Within Stillinger-Weber (force field), Cd5Zn2SSe6 (R3m) is found to have a bulk modulus of 58 GPa. Within MACE-MPA-0 (machine-learned potential), Li2NiFeO4 (I-4m2) is found to have a bulk modulus of 115 GPa. Within DFT (PBE), Cu (Fm-3m) is found to have a bulk modulus of 139 GPa. When it is measured, the bulk modulus is 140 GPa (293 K, soft). wolframite-type NbScO4 (P2/c) was studied in DFT (PBEsol), where its bulk modulus equals 175 GPa. Within Stillinger-Weber (force field), Cd3ZnS4 (P-43m) is found to have a bulk modulus of 65 GPa. AuCu3-type Sn3Y was studied in PET-OMat-S (machine-learned potential), where its bulk modulus equals 56 GPa. Within PET-OMat-S (machine-learned potential), GaB2Al3Sb6 (P31m) is found to have a bulk modulus of 56 GPa. B2NP (P-6m2) was studied in SevenNet-l3i5+D3(BJ) (machine-learned potential) (remark: doubtful: it relaxed to a cell whose proportions differ from the given one's by over 8%), where its bulk modulus equals 91 GPa. Cd2CaBaSi2 (Pmm2) was studied in PET-MAD-S 1.6 (machine-learned potential), where its bulk modulus equals 45 GPa. Al2SeS (P-6m2) was studied in DFT-LDA, where its bulk modulus equals 35 GPa. Within rev-vdW-DF2, CdPbBr4 (P2/m) is found to have a bulk modulus of 17 GPa. Within SevenNet-0 (machine-learned potential), InMnNi2 (Pm-3m) is found to have a bulk modulus of 118 GPa.